Simulation summary

crystal; symmetry; case; functional; remark; harmonic average of the effective mass of holes over crystal directions [m₀]
ordered Hf₀.₅Zr₀.₅Mo₂O₈; C2/m; ε_[100] = +3%, uniaxial; r²SCAN; doubtful; 3.022
Mg₃SSe₂; P3m1; -; MVS; -; 0.873